Formula & Space group & Case & observed & Method & Remark & m$_e$* [m₀] \\
\hline
Cu2ScAlO4 & C2/m & - & - & PBE & - & 0.64 \\
lanthanum scandate (LaScO$_3$) & No. 156 & - & - & AM05 & - & 1.04 \\
Bi2S3 & - & sheet, -1% biaxial strain in its plane & - & r²SCAN & - & 0.16 \\
Sn$_2$ZrBa$_3$O$_9$ & No. 123 & - & - & PBE & - & 0.20 \\
Nb$_2$AgLiO$_6$ & No. 146 & - & - & GLLB-SC & - & 2.04 \\
Ge3Si3N8 & R3 & -0.8% biaxial strain in the (10-10) plane & - & PBEsol & - & 0.38 \\
barium aluminum tantalate (Ba$_2$AlTaO$_6$) & No. 123 & (100) in-plane biaxial strain of +2%, no out-of-plane cell relaxation & - & PBEsol & doubtful & 0.42 \\
HgMg$_2$Ba$_3$B$_3$O$_9$F$_3$ & No. 146 & - & - & PBE & - & 0.79 \\
AlBiPAs & No. 156 & - & - & LAK & - & 0.29 \\
K2PtC2 & P-3m1 & +3% uniaxial strain along [11-20] & - & PW91+SOC & doubtful & 0.25 \\
rhombohedral barium titanate & - & +0.8% biaxial strain parallel to (10-10) & unstrained BaTiO3 (phase not stated): electron mass = 10 m_e (smallest effective mass, slightly oxygen-deficient) & SCAN & - & 1.27 \\
ordered Hf$_{0.75}$Zr$_{0.25}$O$_2$ & No. 121 & +1.2% biaxial strain parallel to (100) & - & PBE & - & 1.12 \\
ordered In$_{0.6}$Al$_{0.4}$P & No. 160 & - & - & r²SCAN & - & 0.37 \\
barium oxide (BaO) & No. 129 & - & BaO (phase not stated): electron mass = 0.86 m_e (500 to 700 K, polaron, Hall mobility) & rev-vdW-DF2 & - & 0.41 \\
ordered CdSn$_{0.5}$Ge$_{0.5}$O$_3$ & No. 146 & +1.6% biaxial strain parallel to (0001) & - & LDA & - & 0.13 \\
paraelectric lithium niobate & - & +3% strain along the [1-100] axis, no transverse cell relaxation & - & PBEsol & doubtful & 0.56 \\
AlB$_5$N$_6$ & No. 38 & at 1.5 gigapascals & - & PBE+D3(BJ) & - & 0.58 \\
ScN & P63/mmc & - & - & PBE & - & 0.37 \\
ScCuSi$_2$O$_6$ & No. 15 & - & - & PBEsol & - & 0.77 \\
ZnMg$_2$O$_3$ & No. 12 & -0.75% biaxial strain parallel to (001) & - & PBE & - & 0.29 \\
ordered In$_{0.5}$Ga$_{0.5}$S$_{0.5}$Se$_{0.5}$ & No. 160 & uniaxial strain ε = +1.5% along [11-20] & - & LDA & - & 0.11 \\
NaLiS2 & P63/mmc & -3% biaxial strain in the (0001) plane & - & PBEsol & - & 0.34 \\
sodium nitrite (NaNO$_2$) & No. 44 & uniaxial strain ε = -1% along [010] & - & PBEsol+D3 & - & 2.76 \\
ordered In$_{0.5}$Ga$_{0.5}$S$_{0.25}$Se$_{0.75}$ & No. 156 & - & - & PBE+D3(BJ) & - & 0.10 \\
ordered W$_{0.5}$Mo$_{0.5}$O$_3$ & No. 103 & +1.5% strain along the [001] axis, no transverse cell relaxation & - & PBEsol & doubtful & 0.24 \\
ordered Sc$_{0.5}$In$_{0.25}$Al$_{0.25}$N & No. 47 & at 20 gigapascals & - & r²SCAN & - & 0.31 \\
potassium hexachlorotitanate (K$_2$TiCl$_6$) & No. 14 & lattice parameters set to K$_2$SnCl$_6$ values & - & PBEsol & doubtful & 3.07 \\
GaAlAsSb & R3m & - & - & PBE & doubtful: the gap is so narrow that the bands may be inverted & 0.05 \\
Al$_2$Mg$_3$O$_6$ & No. 160 & -1.6% biaxial strain parallel to (0001) & - & r2SCAN+D4 & - & 0.38 \\
ordered Mg$_{0.5}$Cd$_{0.5}$Ge$_{0.5}$Si$_{0.5}$O$_3$ & No. 146 & -1.5% biaxial strain parallel to (0001) & - & mBJ & - & 0.40 \\
LiAlSe2 & R-3m & - & - & mBJ & - & 0.44 \\
GaAl6Sb7 & I-4m2 & - & - & PBE & - & 0.16 \\